Simulation summary

crystal  symmetry  case  experiment  theory  result
half-Heusler MgPdSb  F-43m  -  -  the Boltzmann equation for a metal (on r2SCAN's electron-phonon coupling, with PBEsol's spin-orbit correction)  electron mean free path λ at 300 K (r2SCAN, with any SOC correction) 11.2 nm; resistivity due to electron-phonon scattering at 300 K 11.22 μΩ cm; electrical resistivity of a square nanowire 8 nm wide at 300 K (r2SCAN, with any SOC correction) 23.6 μΩ cm; r2SCAN Drude scattering time τ of electrons at 300 K, including any SOC correction 11.9 fs; ρ<sub>max</sub>/ρ<sub>min</sub> over directions (r2SCAN, SOC-corrected where applicable) 1.00; electrical resistivity due to phonon scattering at 300 K in the direction of highest conductivity (r²SCAN plus any spin-orbit coupling correction) 11.22 μΩ cm
beta-Al2TiO5  Cmcm  -  density 3.68 g/cm³  r2SCAN  D<sub>calc</sub> 3.72 g/cm3; signed distance to the hull of all other phases (positive above) 23 meV per atom; cohesive energy of the solid 6.55 eV per atom
Ba<sub>2</sub>PaO<sub>4</sub>  Pbam  -  -  r2SCAN  formation energy -3.33 eV per atom
zinc-blende BePo  -  -  -  r2SCAN  total magnetic moment per atom 0.00 μB/atom
SmAl3Br12  P3_121  -  -  r2SCAN+rVV10  formation energy -1.46 eV per atom
CaAg2O4  I41/a  -  -  r2SCAN+U  V/N 12.7 A^3/atom
Cu<sub>3</sub>Au<sub>7</sub>  P4/mmm  -  -  r2SCAN  compression modulus 154 GPa
YSc2S4  Cmcm  (130) surface  -  r2SCAN  work function 3.02 eV
Zn<sub>5</sub>In<sub>2</sub>Te<sub>8</sub>  C2  temperature: 300  -  r2SCAN+rVV10  phonon thermal conductivity along the c axis at 300 K from r2SCAN Boltzmann transport calculations 5.29 W m-1 K-1
InAsSe  Pnma  -  -  rev-vdW-DF2  formation energy -0.29 eV per atom
Al<sub>2</sub>VO<sub>5</sub>  Cmcm  -  -  Meep, on r2SCAN with the gap of HSE06  ER of the wire-grid polarizer (WGP) at 248 nm 4.9 dB; wire grid polarizer transmission (248 nm) 83 %
TiNb2O6  P321  -  -  r2SCAN  D<sub>calc</sub> 5.42 g/cm3; signed distance to the hull of all other phases (positive above) 49 meV per atom; cohesive energy of the solid 6.75 eV per atom; density of states at the Fermi level 0.40 per eV per atom
Li<sub>3</sub>NbS<sub>4</sub>  P-43m  -  -  Boltzmann equation in r2SCAN  off-diagonal fraction κ<sub>OD</sub>/κ<sub>L</sub> at 300 K (BTE, r2SCAN) 7.83 %; lattice thermal conductivity anisotropy ratio κ<sub>max</sub>/κ<sub>min</sub> at 300 K (BTE, r2SCAN) 1.00; κ<sub>lat</sub> along the lowest-conductivity axis (T = 300 K, BTE, r²SCAN) 2.21 W m-1 K-1; ⟨Γ/ω⟩ (phonon BTE, r2SCAN, 300 K) 7.20 %; isotropic average of the lattice thermal conductivity at 300 K at the r2SCAN level 2.21 W m-1 K-1
Ni<sub>5</sub>Ge<sub>3</sub>  C2/c  -  -  r2SCAN  total magnetic moment per atom 0.00 μB/atom
MgAu<sub>3</sub>  Pm-3m  -  -  r2SCAN  calculated energy gap 0.00 eV
Pd<sub>7</sub>Te  Fm-3m  -  -  r2SCAN  D<sub>calc</sub> 11.56 g/cm3; signed distance to the hull of all other phases (positive above) 40 meV per atom; cohesive energy of the solid 3.99 eV per atom; density of states at the Fermi level 1.29 per eV per atom
ZnAl<sub>2</sub>O<sub>4</sub> spinel  Fd-3m  -  thermal conductivity 27.3 W/(m K) (ceramic, 97.0% dense, xenon flash)  Boltzmann equation in the hybrid HSE06  coherence fraction κ<sub>C</sub>/κ<sub>L</sub> at 300 K (HSE06, BTE) 3.33 %; lattice thermal conductivity anisotropy ratio κ<sub>max</sub>/κ<sub>min</sub> at 300 K (BTE, HSE06) 1.00; LTC in the most thermally resistive direction at 300 K from the phonon Boltzmann equation at the HSE06 level 29.47 W m-1 K-1; HSE06 mean relative line width of the phonon modes at 300 K from the Peierls-Boltzmann equation 0.82 %; orientationally averaged κ<sub>ph</sub> at T = 300 K from the BTE with HSE06 force constants 29.47 W m-1 K-1; orientation-averaged phonon thermal conductivity at 300 K for a crystallite size of 20 nm, calculated with the HSE06 hybrid functional 8.26 W m-1 K-1
Y<sub>5</sub>CSe<sub>4</sub>  I4/m  -  -  r2SCAN, from the optical spectrum  plasma frequency of the conduction electrons 4.47 eV
Cs2BiHgBr6  Fm-3m  -  -  r2SCAN+rVV10  total magnetic moment per atom 0.00 μB/atom
Zr5Al4  P63/mcm  -  -  r2SCAN+rVV10  V/N 19.7 A^3/atom
NbCuSi  Pnma  spin-orbit: if heavy  -  linear response in r2SCAN  λ<sub>e</sub>-ph 0.08
Ca<sub>3</sub>BiN  P6<sub>3</sub>/mmc  -  -  HSE06, with r2SCAN's spin-orbit correction  calculated bandgap of the photodiode absorber 0.96 eV
Sc<sub>4</sub>HfN<sub>5</sub>  R-3m  -  -  r2SCAN  spin polarization of the current (negative for minority spin) 0.00 %; minimum directional plasma frequency 3.43 eV; largest principal plasma frequency 4.51 eV; resistivity × mean free path (ρλ) 21.5 10⁻¹⁶ Ω m²; ρλ along the best axis 18.2 10⁻¹⁶ Ω m²; product of bulk resistivity and mean free path along the least favourable axis 34.0 10⁻¹⁶ Ω m²
CaPbTi<sub>2</sub>O<sub>6</sub>  Pmc2<sub>1</sub>  -  -  HSE06  calculated direct gap E<sub>g</sub>^dir 3.55 eV; calculated band-gap energy (incl. SOC) 3.32 eV
(1 0 5)-oriented Ti<sub>4</sub>Rh<sub>3</sub> surface  I4/mmm  -  -  r2SCAN  surface energy σ 1.98 J m-2
(4 1 1)-oriented Y<sub>12</sub>Ni<sub>6</sub>Pb surface  Im-3  -  -  r2SCAN  work function 3.00 eV
K<sub>2</sub>ThS<sub>3</sub>  C2/m  -  -  phonons at Γ and the response to a field (r2SCAN+rVV10)  ε<sub>static</sub> as supplied to AMSET 9.9; effective POP energy 34 meV
SrGa<sub>3</sub>Ge  I4mm  -  -  LDA  total magnetic moment per atom 0.00 μB/atom
La4SbTe7  P-4m2  -  -  r2SCAN+rVV10  V/N 31.6 A^3/atom
La4Sb2Te  I-42d  -  -  revTPSS  total magnetic moment per atom 0.00 μB/atom
(10-17)-oriented Nb<sub>4</sub>Ru surface  R-3m  -  -  r2SCAN  surface energy σ 2.74 J m-2
Ga4Se3S  P63mc  temperature: 900, carriers: electrons, doping: 19  -  AMSET, without screening, in r2SCAN with spin-orbit coupling  μ<sub>e</sub> (AMSET, 900 K) 23 cm2/V·s; Seebeck coefficient calculated with AMSET at 900 K and an electron concentration of 10¹⁹ cm⁻³ -477 μV/K; AMSET-calculated power factor (PF) at 900 K, maximised over electron concentration 30.8 μW/(cm K²)